{"formula": "fluorinated m-HfO₂(1̄11) at a coverage of 18.3 F atoms nm⁻²", "case": "surface Hf atom (bonded to 4 F and O, and to O and C of the adsorbate; 0.2 Å below the adsorbate-free surface's top heavy atom) beside intact adsorbed AlMe2(OiPr), coverage 0.76 per nm²", "xc": "r2SCAN+rVV10", "remark": "the surface is metastable, as it has a lower form; a bond of the surface opens", "smallest bond length d(Hf–F) [Å]": 1.89, "d_max(Hf–F) [Å]": 2.21, "hafnium–oxygen bond length [Å]": 2.04, "Hf(surface)-O(adsorbate) bond distance [Å]": 2.03, "Hf(surface)-C(adsorbate) bond distance [Å]": 2.85}
{"formula": "a shorted capacitor of wurtzite Al0.67Sc0.33N (0001) between W(110) electrodes", "case": "8 cation planes thick, ordered alloy with zigzag chains of the rarer cation, bcc W strained to fit the film, abrupt single-domain model, with 1/3 N added for each outermost cation at its top interface, polarized toward the top interface", "xc": "r2SCAN+rVV10", "remark": "not checked against measurements", "normalized out-of-plane polarization P/P_bulk in the middle of the film [%]": 103}